We ran DFT (r2SCAN) on La2Rh3Ir3B4 (#10) and found that its R(450 nm) is 44 %, its R(550 nm) is 50 %, its R(633 nm) is 56 % and its R(650 nm) is 57 %.
We ran DFT (r2SCAN) on K2Au(HF2)F4 (P-1) and found that its average QTAIM charge of K is 0.91 e, its average QTAIM charge of Au is 1.54 e, its average QTAIM charge of H is 0.73 e and its average QTAIM charge of F is -0.68 e.
We ran r2SCAN+U on CuTcO4Br (#12) and found that its average Bader volume of Cu is 12.1 Å^3, its average Bader volume of Tc is 11.1 Å^3, its average Bader volume of O is 16.4 Å^3 and its average Bader volume of Br is 32.1 Å^3.
When Rb2CaCeO4 (#10) is calculated with r2SCAN + spin-orbit coupling, the r2SCAN gap with SOC is 2.31 eV.
We ran DFT (r2SCAN) on Sc4MgIr3 (R-3m) and found that its E_f is -0.91 eV atom⁻¹.
We ran DFT (r2SCAN) on TlInF4 (C2/c) and found that its In 5p orbital occupancy per atom is 0.6, its In 5p-band center vs. VBM (occupied states) is -4.24 eV, its F 2p orbital occupancy per atom is 5.6 and its F 2p-band center vs. VBM (occupied states) is -3.19 eV.
We ran DFT (r2SCAN) on LaPdP (#194) and found that its unscreened Drude plasma frequency ħω_p is 1.50 eV, its unscreened plasma energy (minimum over polarisation directions) is 1.08 eV, its lowest plasmon energy is 13.74 eV, its total solar absorptance of an opaque surface is 56 %, its luminous transmittance of a 10 nm thick film is 27 % and its hyperbolic spectral bandwidth Δ(ħω) is 0.00 eV.
We ran DFT (r2SCAN) on Pd4AlSi (#62) and found that its real part of the dielectric function at 633 nm is -0.43 and its imaginary part of the dielectric function at 633 nm is 19.